DFT results

Task: estimate the GGA-PBEsol result for Na2Li2Ta3NbTe8 (Cm, #8).
Answer: ΔH_mix relative to NaLiNb2Te4 (P-3m1) and NaLiTa2Te4 (P-3m1) -0.527 meV atom⁻¹